Task: estimate the r²SCAN+rVV10 result for Li4ZnP2 (I212121).
Answer: mean linear thermal expansion at 300 K in the full quasi-harmonic approximation by r2SCAN 26.7 10⁻⁶/K, share of the positive part of the expansion at 300 K that modes with a negative Grüneisen parameter cancel, by r2SCAN 0.00 % and product of Young's modulus and the square of r2SCAN's mean linear expansion at 300 K with dispersion forces 61.6 J/(m³ K²)

Task: estimate the r2SCAN meta-GGA result for Mg₃BeSi₂O₈ (R3, no. 146).
Answer: mean linear thermal expansion at 300 K in the full quasi-harmonic approximation by r2SCAN 1.7 10⁻⁶/K, share of the positive part of the expansion at 300 K that modes with a negative Grüneisen parameter cancel, by r2SCAN 50 % and thermoelastic relaxation strength at 300 K by r2SCAN 0.42 parts per thousand

Task: estimate the r2SCAN meta-GGA result for LiTb₄Ga₆Al₆ (Im3̄m, no. 229).
Answer: mean linear thermal expansion at 300 K in the full quasi-harmonic approximation by r2SCAN 16.4 10⁻⁶/K, share of the positive part of the expansion at 300 K that modes with a negative Grüneisen parameter cancel, by r2SCAN 0.00 % and thermal pressure coefficient with every mode excited by r2SCAN 3.45 MPa/K

Task: estimate the r2SCAN meta-GGA result for LuZrCo₄ (F4̄3m, no. 216).
Answer: mean linear thermal expansion at 300 K in the full quasi-harmonic approximation by r2SCAN 10.3 10⁻⁶/K and share of the positive part of the expansion at 300 K that modes with a negative Grüneisen parameter cancel, by r2SCAN 0.00 %

Task: estimate the r2SCAN meta-GGA result for ScSnSbO6 (Cmmm).
Answer: mean linear thermal expansion at 300 K in the full quasi-harmonic approximation by r2SCAN 3.9 10⁻⁶/K, share of the positive part of the expansion at 300 K that modes with a negative Grüneisen parameter cancel, by r2SCAN 11 % and ratio of the lattice thermal conductivity to the linear expansion at 300 K in r2SCAN 6.81 MW/m

Task: estimate the r2SCAN meta-GGA result for MgCu2-type GdCo₂.
Answer: mean linear thermal expansion at 300 K in the full quasi-harmonic approximation by r2SCAN 16.8 10⁻⁶/K and share of the positive part of the expansion at 300 K that modes with a negative Grüneisen parameter cancel, by r2SCAN 0.00 %

Task: estimate the r2SCAN meta-GGA result for MnSe (P63/mmc).
Answer: mean linear thermal expansion at 300 K in the full quasi-harmonic approximation by r2SCAN 17.9 10⁻⁶/K and share of the positive part of the expansion at 300 K that modes with a negative Grüneisen parameter cancel, by r2SCAN 0.00 %

Task: estimate the r2SCAN meta-GGA result for Cu₄AgSn (F4̄3m, no. 216).
Answer: mean linear thermal expansion at 300 K in the full quasi-harmonic approximation by r2SCAN 23.0 10⁻⁶/K and share of the positive part of the expansion at 300 K that modes with a negative Grüneisen parameter cancel, by r2SCAN 0.00 %

Q: What does r2SCAN meta-GGA give for TlBaO₃ (Imma, no. 74)?
A: The mean linear thermal expansion at 300 K in the full quasi-harmonic approximation by r2SCAN is 16.9 10⁻⁶/K and the share of the positive part of the expansion at 300 K that modes with a negative Grüneisen parameter cancel, by r2SCAN is 0.00 %.

Task: estimate the r2SCAN meta-GGA result for CaHf(BO₃)₂ (R3̄, no. 148).
Answer: mean linear thermal expansion at 300 K in the full quasi-harmonic approximation by r2SCAN 6.0 10⁻⁶/K, share of the positive part of the expansion at 300 K that modes with a negative Grüneisen parameter cancel, by r2SCAN 5 %, lowest thermal expansion in any direction at 300 K by r2SCAN 2.1 10⁻⁶/K, highest thermal expansion in any direction at 300 K by r2SCAN 13.3 10⁻⁶/K, spread of the thermal expansion among the three axes at 300 K by r2SCAN 11.1 10⁻⁶/K and thermal expansion along the least expanding axis at 300 K by r2SCAN 2.1 10⁻⁶/K

Q: What does r2SCAN meta-GGA give for RhB (rhodium monoboride) (P6₃/mmc, no. 194)?
A: The mean linear thermal expansion at 300 K in the full quasi-harmonic approximation by r2SCAN is 8.3 10⁻⁶/K, the share of the positive part of the expansion at 300 K that modes with a negative Grüneisen parameter cancel, by r2SCAN is 0.00 % and the mismatch between 8 × 10⁻⁶/K and the mean linear thermal expansion from 300 to 1000 K by r2SCAN is 1.3 10⁻⁶/K.

Q: What does r2SCAN meta-GGA give for Al₄B₆O₁₅ (R3, no. 146)?
A: The mean linear thermal expansion at 300 K in the full quasi-harmonic approximation by r2SCAN is 4.1 10⁻⁶/K and the share of the positive part of the expansion at 300 K that modes with a negative Grüneisen parameter cancel, by r2SCAN is 2 %.

Q: What does r2SCAN meta-GGA give for VCrAlGe (F4̄3m, no. 216)?
A: The mean linear thermal expansion at 300 K in the full quasi-harmonic approximation by r2SCAN is 15.8 10⁻⁶/K and the share of the positive part of the expansion at 300 K that modes with a negative Grüneisen parameter cancel, by r2SCAN is 0.00 %.

Task: estimate the r2SCAN meta-GGA result for KNa₄Ca₄V₄O₁₆F (I4̄, no. 82).
Answer: mean linear thermal expansion at 300 K in the full quasi-harmonic approximation by r2SCAN 18.0 10⁻⁶/K, share of the positive part of the expansion at 300 K that modes with a negative Grüneisen parameter cancel, by r2SCAN 0.00 % and mismatch between 17 × 10⁻⁶/K and the mean linear thermal expansion at 300 K by r2SCAN 0.5 10⁻⁶/K

Task: estimate the r2SCAN meta-GGA result for WOs3 (P63/mmc).
Answer: mean linear thermal expansion at 300 K in the full quasi-harmonic approximation by r2SCAN 5.4 10⁻⁶/K, share of the positive part of the expansion at 300 K that modes with a negative Grüneisen parameter cancel, by r2SCAN 0.00 % and thermal stress on silicon for each kelvin (from the expansion by r2SCAN) 2.06 MPa/K

Task: estimate the r²SCAN+rVV10 result for InAl4N5 (I-4).
Answer: mean linear thermal expansion at 300 K in the full quasi-harmonic approximation by r2SCAN 3.2 10⁻⁶/K, share of the positive part of the expansion at 300 K that modes with a negative Grüneisen parameter cancel, by r2SCAN with dispersion forces 0.00 % and thermoelastic relaxation strength at 300 K by r2SCAN with dispersion forces 2.30 parts per thousand

Task: estimate the r2SCAN meta-GGA result for Pm3Pd20P6 (Fm-3m).
Answer: mean linear thermal expansion at 300 K in the full quasi-harmonic approximation by r2SCAN 15.8 10⁻⁶/K and share of the positive part of the expansion at 300 K that modes with a negative Grüneisen parameter cancel, by r2SCAN 0.00 %

Task: estimate the r2SCAN meta-GGA result for calcite-type aluminum orthoborate (R3̄c, no. 167).
Answer: mean linear thermal expansion at 300 K in the full quasi-harmonic approximation by r2SCAN 5.4 10⁻⁶/K and share of the positive part of the expansion at 300 K that modes with a negative Grüneisen parameter cancel, by r2SCAN 0.00 %

Q: What does r2SCAN meta-GGA give for 2H-copper scandium oxide (P6₃/mmc, no. 194)?
A: The mean linear thermal expansion at 300 K in the full quasi-harmonic approximation by r2SCAN is 3.9 10⁻⁶/K, the share of the positive part of the expansion at 300 K that modes with a negative Grüneisen parameter cancel, by r2SCAN is 32 % and the ratio of the lattice thermal conductivity to the linear expansion at 300 K in r2SCAN is 6.42 MW/m.

Q: What does r²SCAN+rVV10 give for InAlN₂ (Pna2₁, no. 33)?
A: The mean linear thermal expansion at 300 K in the full quasi-harmonic approximation by r2SCAN is 3.6 10⁻⁶/K, the share of the positive part of the expansion at 300 K that modes with a negative Grüneisen parameter cancel, by r2SCAN with dispersion forces is 0.00 % and the thermoelastic relaxation strength at 300 K by r2SCAN with dispersion forces is 2.56 parts per thousand.

Task: estimate the r2SCAN meta-GGA result for MgAl₂S₄ (magnesium thioaluminate) (Cmcm, no. 63).
Answer: mean linear thermal expansion at 300 K in the full quasi-harmonic approximation by r2SCAN 7.4 10⁻⁶/K and share of the positive part of the expansion at 300 K that modes with a negative Grüneisen parameter cancel, by r2SCAN 10 %

Q: What does r2SCAN meta-GGA give for ZnScGaS₄ (I4̄, no. 82)?
A: The mean linear thermal expansion at 300 K in the full quasi-harmonic approximation by r2SCAN is 5.4 10⁻⁶/K and the share of the positive part of the expansion at 300 K that modes with a negative Grüneisen parameter cancel, by r2SCAN is 26 %.

Task: estimate the r2SCAN meta-GGA result for 2H-copper aluminum oxide.
Answer: mean linear thermal expansion at 300 K in the full quasi-harmonic approximation by r2SCAN 6.6 10⁻⁶/K, share of the positive part of the expansion at 300 K that modes with a negative Grüneisen parameter cancel, by r2SCAN 0.00 % and ratio of the lattice thermal conductivity to the linear expansion at 300 K in r2SCAN 9.84 MW/m
In the lab, CuAlO2 (delafossite, R-3m) shows a linear thermal expansion coefficient of 4.1 10⁻⁶/K (along c, 298 to 1273 K).

Task: estimate the r²SCAN+rVV10 result for FeSeS (Pmn2₁, no. 31).
Answer: mean linear thermal expansion at 300 K in the full quasi-harmonic approximation by r2SCAN 8.6 10⁻⁶/K and share of the positive part of the expansion at 300 K that modes with a negative Grüneisen parameter cancel, by r2SCAN 0.00 %